First-principles data

* tetragonal Ni4LaAs3 [P4/mmm, no. 123]: r²SCAN incompressibility 100 GPa
* cubic Ba2B12H12 [Fm-3, no. 202]: r²SCAN real dielectric function ε1(633 nm) 1.5, optical dielectric constant (imaginary part, 633 nm) 1.2
* monoclinic GaSrTeO5 [C2/c, no. 15]: r²SCAN Ga–O nearest-neighbor distance 1.85 Å, Te–O nearest-neighbor distance 1.99 Å, Sr–O nearest-neighbor distance 2.52 Å
* monoclinic Ti2ScRbO6 [C2/c, no. 15]: r²SCAN effective mass of electrons 2.50 m₀
* tetragonal CuAg2SbTe4 [I-42m, no. 121]: r²SCAN+rVV10 Ag-site Vzz -2.74 ×10²¹ V/m², EFG asymmetry parameter η at the Ag site 0.00, Cu-site Vzz 2.10 ×10²¹ V/m², EFG asymmetry parameter η at the Cu site 0.00, Cu NQCC (absolute value) 11.2 MHz, maximum copper nuclear quadrupole resonance (NQR) frequency 5.58 MHz
* Na5H7S4O18 [P-1]: r²SCAN effective mass of electrons 0.54 m₀
* rhombohedral GaIn2Au4Ba [R-3m, no. 166]: r²SCAN barium 5p occupation number per atom 6.0, centre of gravity of the occupied Ba 5p states with respect to the Fermi energy -13.74 eV, gold 5d occupation number per atom 9.7, centre of gravity of the occupied Au 5d states with respect to the Fermi energy -4.80 eV, indium 5s occupation number per atom 1.5, centre of gravity of the occupied In 5s states with respect to the Fermi energy -5.38 eV
* Mn9(PO4)8 [P-1]: r²SCAN+U V/N 12.9 A^3/atom
* rhombohedral YCa3 [R-3m, no. 166]: r²SCAN V/N 40.3 A^3/atom
* monoclinic BaWO6Se [P21/c, no. 14]: r²SCAN shifted to the HSE06 gap direct absorption edge (α = 1 μm⁻¹) 5.21 eV, calculated absorption threshold measured from the band-gap energy 0.20 eV, direct absorption edge (α = 10 μm⁻¹) 5.52 eV, α at 589 nm (direct transitions only) 0.00 per μm, maximum theoretical PV efficiency for a 0.5-micrometer-thick absorber (direct absorption only) 0.0 %
* monoclinic YCeK2S4 [P2/m, no. 10]: r²SCAN+rVV10 hole effective mass along the b axis 16 m₀
* tetragonal Al6GaCu [P4/mmm, no. 123]: r²SCAN unscreened free-carrier plasma energy ħω_p 10.26 eV, smallest principal Drude plasma energy ħω_p 9.92 eV, lowest volume plasmon energy Ep 15.53 eV, localised surface plasmon Q factor (−ε1/ε2) for 633 nm light 1.1, fraction of incident sunlight absorbed by an opaque specimen 12 %, light transmittance τv of a 10 nm layer 9 %
* monoclinic IrTa [P21/m, no. 11]: r²SCAN tantalum 5d occupation number per atom 3.9, centre of gravity of the occupied Ta 5d states with respect to the Fermi energy -3.09 eV, iridium 5d occupation number per atom 7.9, centre of gravity of the occupied Ir 5d states with respect to the Fermi energy -3.54 eV
* LaAtBr2 [P21/m]: r²SCAN+rVV10 energy separation between the two highest valence bands 0.13 eV
* ScMgGaAl [Pmmm]: r²SCAN shear modulus of elasticity 64.6 GPa, Young's modulus E 150 GPa, Poisson's ratio 0.17, theoretical density 3.79 g cm⁻³, B 74.7 GPa, universal anisotropy 0.11
* PtAsBr [P42/mmc]: HSE calculated band gap with SOC 0.00 eV